{"compound": "bilayer of α-In2Se3-type Al2Te3 (fourfold side up) on α-In2Se3-type Al2Te3 (fourfold side down) with its upper layer shifted 5/6 of the cell's long diagonal from AbBcA AbCcA stacking", "system": "sites lettered from the bottom, anions in capitals, AbBcA BcAaB is at 1/3", "method": "r2SCAN+rVV10", "remark": "not checked against measurements", "relative stacking energy, referenced to AbBcA BcAaB [meV per unit cell]": 57.32, "vertical distance between the nearest atomic planes of adjacent layers [angstrom]": 3.949}